Computed values

rhombohedral ordered In₀.₅Ga₀.₅S (R3m), uniaxially strained by +1% along [0001] by r²SCAN+D4 → computed minimum vertical band gap 1.606 eV
trigonal ZrIn₂Cl₆ (P-3m1) by HSE06 → computed minimum vertical band gap 3.824 eV
Ge2AlTaO6 (Pmm2) by PBEsol → computed minimum vertical band gap 2.304 eV
orthorhombic SiC (Imm2), +3% (001) biaxial strain by HSE06 → computed minimum vertical band gap 2.400 eV; vs measured: unstrained SiC (cubic, F-43m): smallest direct gap = 6.0 eV (300 K)
monoclinic Sn₂NaCsO₃ (C2) by HSE06 → computed minimum vertical band gap 2.509 eV
AuGaSSe (I212121) by HSE06 → computed minimum vertical band gap 0.766 eV, mh* (harmonic average over directions) 0.273 m_0
Ga2AlP3 (C222) by GW (G₀W₀@r²SCAN) → computed minimum vertical band gap 2.336 eV
monoclinic ordered Sc₂Se₁.₅S₀.₅Te (C2), +2% biaxial strain in (010), no Poisson relaxation by HSE06 → computed minimum vertical band gap 1.937 eV, E(ε) − E(0) 9.077 meV/atom, mean in-plane stress (negative in compression) 2.621 GPa
Li6NCl3 (P-3m1) by DD-RSH-CAM → computed minimum vertical band gap 4.436 eV
tetragonal TiGeO₄ (I-4m2), lattice fixed to that of TiSnO₄ by MS-PBEl → computed minimum vertical band gap 2.612 eV
tetragonal SnAg₂MgSe₄ (P-42m), ε = +3% along [001], all other strain components zero by r2SCAN → computed minimum vertical band gap 0.376 eV
orthorhombic BSe (Fmm2) by DD-r²SCANH → computed minimum vertical band gap 4.190 eV